Calculated properties

Calculations on the etch step H2O2(g) → OH (on its neighbour Si) + OH (on the site's own Si), with the surface's Si-Si (the named bond) parted, which frees SiF3(OH) (the first reaction of H2O2 near the Si-Si back bond of (*Si)SiF3; once the site has reacted with 2 HF) on Si(111) capped by a monolayer of H, one on each topmost Si (1.15 nm² surface cell) with HSE06-D3(BJ)//r2SCAN+rVV10 (remark: r2SCAN+rVV10 missed its lab check on barriers; another bond may react more easily) yield an energy barrier from the adsorbed state of 1.13 eV, a transition-state energy relative to the separated reactants of 0.89 eV, a transition-state energy relative to the final state, ETS − EFS of 6.37 eV and an overall activation barrier (maximum energy increase from any state to a subsequent one) of 1.13 eV. Calculations on the reaction Mo(NtBu)2(NMe2)* + H2 → MoH(NtBu)(NHtBu)(NMe2)* on methylated amorphous SiO2 (a model of SiOCH), with 2.8 Si-CH3 and 1.4 OH per nm², carrying the product of O-H* + Mo(NtBu)2(NMe2)2 → O-Mo(NtBu)2(NMe2)* + HNMe2 (1.45 nm² supercell) with r2SCAN+rVV10 (remark: not checked against measurements; one patch of a glass that a learned potential made; the reference surface relaxed to a lower form; the slab may have a lower form) yield a reaction barrier from the adsorbed state of 1.46 eV, a transition-state energy relative to the separated reactants of 1.40 eV and a reaction energy before product desorption, relative to the separated reactants of -0.12 eV. Calculations on the reaction Ge2H6(g) → GeH3* + GeH3* (dissociative adsorption) at the two atoms of one dimer (bare Ge and bare Ge) on otherwise H-covered Si(001) with a (2×1) reconstruction (2.36 nm² surface cell) with RPBE//r2SCAN+rVV10 (remark: r2SCAN+rVV10 missed its lab check on barriers) yield an energy barrier measured from the adsorbed state of 0.86 eV, a transition-state energy relative to the separated reactants of 1.00 eV, a reverse barrier height Eb,rev of 2.32 eV and an effective energy barrier (largest climb from any state to any later state on the path) of 1.00 eV. With r2SCAN+rVV10, we obtain for the reaction OH* + AcOH → OAc* + H2O (AcOH = acetic acid) on (0001) surface of β-Si3N4 with 6.0 OH and 6.0 NH groups per square nanometre (1.50 nm² supercell) (remark: this method missed its lab check on barriers; the slab has a lower form) a reaction barrier from the adsorbed state of 1.82 eV and a transition-state energy relative to the separated reactants of 0.99 eV. Calculations on the reaction Hf(NMe2)4 → HfC8H24N4(H)* (in which the surface's O-H bond parts, with what it took from the surface in brackets; Hf(NMe2)4 = tetrakis(dimethylamido)hafnium) at a full inhibitor layer of 1,3-dimethylimidazol-2-ylidene (bound by IMe + H* → C5H9N2*; 0.8 per nm²) on a-HfO2 (6.7 OH/nm²) (1.19 nm² supercell) with rev-vdW-DF2//r2SCAN+rVV10 (remark: not checked against measurements; crowded by its periodic images; one patch of a glass that a learned potential made) yield a reaction barrier from the adsorbed state of 0.57 eV.